{"compound": "Nb2Mo3", "space_group": "R-3m", "system": "neutral B interstitial, 35-atom cell", "method": "WC", "near-Fermi-level density of states (DOS, window half-width ≈ 0.4 eV) [states/eV per atom]": 0.573}
{"compound": "Nb3Ru4Ta", "space_group": "I4/mmm", "method": "GGA-PBEsol", "calculated energy band gap [eV]": 0.00}
{"compound": "MnNb2Si2(100) slab", "space_group": "P4/mbm", "system": "6.3-Å-thick slab", "method": "GGA-PBEsol", "remark": "not the ground state", "E_vac − E_F [eV]": 4.21}
{"compound": "HfV2O6", "space_group": "C2/m", "system": "Fe substituting for V, 1 in 6", "method": "EV93", "net μ_spin per cell [μ_B]": 5.011, "maximum atom-resolved spin moment [μ_B]": 1.257}
{"compound": "Ni3CuAl2", "space_group": "P4/mmm", "system": "(110) surface, 4.1 Å film", "method": "r2SCAN+rVV10", "near-Fermi-level density of states (DOS, window half-width ≈ 0.2 eV) [states/eV per atom]": 0.512}
{"compound": "Cs2SrSn2S4", "space_group": "C2/m", "system": "(110) surface, 7.9 Å film", "method": "HISS+SOC", "calculated energy band gap [eV]": 2.32}
{"compound": "Al3Y3Zn2", "space_group": "Cmcm", "system": "neutral native Y interstitial, 48-atom cell, chemical potentials of the pure elements", "method": "r2SCAN+SOC", "remark": "doubtful: it includes the strain energy of another functional's geometry", "formation energy [eV]": 1.98}
{"compound": "BaCaScTaO6", "space_group": "F-43m", "method": "r²SCAN", "remark": "doubtful", "hole conductivity effective mass (directional harmonic mean) [m0]": 1.319}
{"compound": "Bi3Se4", "space_group": "R-3m", "system": "Ga-for-Bi substitution (site 2 of 2), substituted fraction x = 1/12", "method": "vdW-DF2", "remark": "doubtful: it includes the strain energy of another functional's geometry", "substitutional energy [eV]": -1.05}
{"compound": "Hf6Ti2Zr(10-10) slab", "space_group": "P6/mmm", "system": "12.6-Å-thick slab", "method": "HSE06", "near-Fermi-level density of states (DOS, window half-width ≈ 0.2 eV) [states/eV per atom]": 0.710}
{"compound": "AgBSe2", "space_group": "P-1", "method": "HSE06+D3", "volume per atom [Å^3/atom]": 25.0}
{"compound": "Hf3S4Se4Ti", "space_group": "Pm", "method": "HSE06+D3", "lattice parameter a [Å]": 6.166, "cell length b [Å]": 3.627, "lattice constant c [Å]": 12.53, "mass per unit volume [g/cc]": 6.087, "mean nearest-neighbour distance [Å]": 2.530, "conventional unit-cell parameter β [°]": 90.01}
{"compound": "Mn2TaTi3", "system": "(101) thin film, ~11 Å thick, indexed on the ordered crystal's axes, outermost Mn replaced by Re", "method": "HSE06", "E_vac − E_F [eV]": 4.04}
{"compound": "Ag5Cu(11-20) slab", "space_group": "P-3m1", "system": "8.5-Å-thick slab", "method": "optPBE-vdW", "remark": "doubtful", "near-Fermi-level density of states (DOS, window half-width ≈ 0.2 eV) [states/eV per atom]": 0.212}
{"compound": "Ga3In3S2Te4", "space_group": "Cm", "system": "atomically thin sheet, 1-layer-thick film", "method": "LDA", "hole conductivity effective mass (directional harmonic mean) [m0]": 0.324}
{"compound": "Mo2Pd6Pt(001) slab", "space_group": "C2/m", "system": "11.6-Å-thick slab", "method": "TM", "remark": "doubtful: it includes the strain energy of another functional's geometry", "surface energy σ [J/m^2]": 2.86}